DFT results

[rev-vdW-DF2] surface reaction BH(ads) → B(ads) + H(ads) on Rh(111) (remark: this method missed its lab check): forward barrier E_a,fwd, referenced to the adsorbed reactant = 0.49 eV
[optB88-vdW//rev-vdW-DF2] the reaction Ta((CH3)3CN)(CH3NCH2)(N(CH3)2)2* → Ta((CH3)3CN)(N(CH3)2)2* + CH3NCH2* on Si-terminated TaSi2(10-12) (remark: the same calculation in rev-vdW-DF2 missed its lab check): forward barrier E_a,fwd, referenced to the adsorbed reactant = 0.79 eV
[rev-vdW-DF2] reaction AlH(iPr-amd)* → Al(iPr-amd)* + H* on Cu(111), iPr-amd: N,N'-diisopropylacetamidinate (remark: this method missed its lab check): forward barrier E_a,fwd, referenced to the adsorbed reactant = 0.10 eV
[r²SCAN+rVV10//rev-vdW-DF2] the reaction CH2NH2* → CHNH2* + H* on Si-terminated HfSi(210) (axes b < c < a) (remark: the same calculation in rev-vdW-DF2 missed its lab check): forward barrier E_a,fwd, referenced to the adsorbed reactant = 0.83 eV
[optB88-vdW//rev-vdW-DF2] the reaction CH3N* → CH3* + N* on Al/Rh-terminated RhAl(110) (remark: the same calculation in rev-vdW-DF2 missed its lab check): forward barrier E_a,fwd, referenced to the adsorbed reactant = 1.97 eV
[rev-vdW-DF2] decomposition of adsorbed Ti(CH3)(NH3)Cl3 to adsorbed Ti(NH3)Cl3 and adsorbed CH3 on N/Ti-terminated TiN(100) (remark: this method missed its lab check): forward barrier E_a,fwd, referenced to the adsorbed reactant = 1.31 eV
[optB88-vdW//rev-vdW-DF2] surface reaction SiF(ads) → F(ads) + Si(ads) on Ir(211) (remark: the same calculation in rev-vdW-DF2 missed its lab check): forward barrier E_a,fwd, referenced to the adsorbed reactant = 1.91 eV
[RPBE//rev-vdW-DF2] the reaction BH2OC(CF3)(CHC(CF3)(O))* → hfac* + BH2* on Ru(0001), hfac: hexafluoroacetylacetonate: forward barrier E_a,fwd, referenced to the adsorbed reactant = 0.78 eV, transition-state energy relative to the gas-phase reactant = -0.06 eV
[RPBE//rev-vdW-DF2] the reaction CHCCH* → CHC* + CH* on W(110): forward barrier E_a,fwd, referenced to the adsorbed reactant = 0.36 eV
[RPBE//rev-vdW-DF2] surface reaction C2H6_ads → C2H5_ads + H_ads on NiAl(110), Al/Ni termination (remark: the reactant is unbound in this method, so this means little): forward barrier E_a,fwd, referenced to the adsorbed reactant = 1.66 eV
[optB88-vdW//rev-vdW-DF2] splitting of CH3OH* into CH3* and OH* on the Mo3Si(110) surface with silicon as the outermost layer (remark: the same calculation in rev-vdW-DF2 missed its lab check): forward barrier E_a,fwd, referenced to the adsorbed reactant = 1.37 eV, transition-state energy relative to the gas-phase reactant = 0.60 eV
[RPBE//rev-vdW-DF2] dissociation of CH2C* into CH2* and C* on Mo/N-terminated β-Mo2N(001): forward barrier E_a,fwd, referenced to the adsorbed reactant = 1.27 eV